DFT results

At the rev-vdW-DF2 level, the reaction MoHCp(CO)3* → MoHCp(CO)2* + CO* on Mo(110) precovered with 9.1 NH per nm² (simulation cell of 1.75 nm² in the surface plane) (remark: this method missed its lab check on clean surfaces' barriers; the layer has a lower arrangement that the search missed) shows an energy of the transition state relative to the gas-phase reactant of -3.99 eV and an energy of the transition state less that on the clean surface, both relative to the gas of 1.45 eV.

At the rev-vdW-DF2 level, the reaction RhCp(CO)2* → Rh(CO)2* + (Cp)* on Rh(211) precovered with 1.7 (Cp) per nm² (simulation cell of 1.78 nm² in the surface plane) (remark: this method missed its lab check on clean surfaces' barriers; the layer rearranges into a higher form than its reference, and a lower one may exist; the search may have missed a lower arrangement of the layer) shows an energy of the transition state relative to the gas-phase reactant of -3.69 eV.

According to rev-vdW-DF2, the reaction Ir(MeCp)(cod)* → Ir(MeCp)* + cod* on Ir(111) precovered with 7.4 O per nm² (1.61 nm² cell, cod: 1,5-cyclooctadiene) (remark: this method missed its lab check on clean surfaces' barriers; DFT didn't follow the whole path) has an energy of the transition state relative to the gas-phase reactant of 0.59 eV.

According to rev-vdW-DF2, the reaction N2H4* → 2 NH2* on Ru(0001) precovered with 2.9 tmm per nm² (1.02 nm² cell, tmm: trimethylenemethane) (remark: this method missed its lab check on clean surfaces' barriers; any barrier to entering the layer is left out) has an energy of the transition state relative to the gas-phase reactant of -0.30 eV.